a free-standing (101) film of 5 cation layers cut from polar orthorhombic (Pca21) ZrO2, polar axis c, bare | r2SCAN on r2SCAN+rVV10 geometries (remark: not checked against measurements; it may have no barrier to the lower form; only metastable) | E_vac(P+ face) − E_vac(P− face): -1.39 eV
a free-standing (100) film of 4 cation layers cut from polar orthorhombic (Pca21) Hf0.5Zr0.5O2, polar axis c, Hf and Zr in alternate planes, with 2 H2O taken up on each face per 26 Å² cell | r2SCAN on r2SCAN+rVV10 geometries (remark: not checked against measurements; sensitive to the arrangement of H) | E_vac(P+ face) − E_vac(P− face): -0.26 eV